Within r²SCAN+rVV10 on rescaled r²SCAN geometries, Ar trapped at a vacancy of Si in RhSi (space group Pnma) (Ar next to 6 Rh and 4 Si) (remark: not checked against measurements; the small cell strains the interstitial, raising its energy) is found to have an interstitial Ar–vacancy binding energy without zero-point correction (positive = attractive) of 4.90 eV and a zero-point-corrected vacancy binding energy E_bind of interstitial Ar (ZPE from r2SCAN, positive when binding is favorable) of 4.90 eV. An O atom (bonded to 3 Ga; 3.16 Å from the defect) at an O vacancy (charge +2; the missing O was bonded to 2 Ga; nearest metals Ga at 2.5 Å, Ga at 2.9 Å, Ga at 3.2 Å, Ga at 3.4 Å and Ga at 3.6 Å) in Ga₂O₃ in the amorphous phase was studied in DFT (r2SCAN) (remark: such values missed their lab check; a learned potential made the glass; includes a lasting rearrangement of the glass), where its C_Q (e²qQ/h) of ¹⁷O equals 6.97 MHz and its quadrupolar asymmetry equals 0.29.